DFT results

tetragonal neodymium iridium silicide NdIrSi₃ in I4mm
functional: DFT-HSE06
a-axis electrical conductivity per relaxation time σ/τ of the undoped material at room temperature: 400 ×10¹⁸ per Ω m s
a-axis electrical conductivity per relaxation time σ/τ of the undoped material at 600 K: 400 ×10¹⁸ per Ω m s
a-axis electrical conductivity per relaxation time σ/τ of the undoped material at 900 K: 400 ×10¹⁸ per Ω m s
undoped electrical conductivity over relaxation time along the c axis at room temperature: 360 ×10¹⁸ per Ω m s
undoped electrical conductivity over relaxation time along the c axis at 600 K: 360 ×10¹⁸ per Ω m s
undoped electrical conductivity over relaxation time along the c axis at 900 K: 360 ×10¹⁸ per Ω m s